DFT results

At the Boltzmann equation in r2SCAN+rVV10, with S's mass set to 79 level, sulvanite Cu3VS4 (P-43m) (temperature: 300, grain: 50, mass of: S, mass: 79.0) shows a mean lattice thermal conductivity in grains of 50 nm at 300 K by the Boltzmann equation in r2SCAN, with one element's mass changed of 2.94 W/(m K).